Simulation summary

Q: What does HSE give for CdHgTe2 [P3121]?
A: The calculated largest Eg near the Fermi energy is 1.450 eV and the calculated E_LUMO − E_HOMO is 1.450 eV.

Q: What does HSE give for a (100) slab of Sr₂Cu₂CoO₂S₂ [I4/mmm] (5.7 Å film)?
A: The net magnetic moment μ is 0.3 Bohr magnetons per atom.

Task: estimate the r2SCAN+D3(BJ)-ATM result for Ga₅Al₃TeSe₇ [P3m1].
Answer: ΔEf -0.7 eV per atom

Task: estimate the r²SCAN result for ScHf₂TaC₄ [P2/m].
Answer: density of states N(E) averaged over approximately EF ± 0.4 eV 0.138 states/eV per atom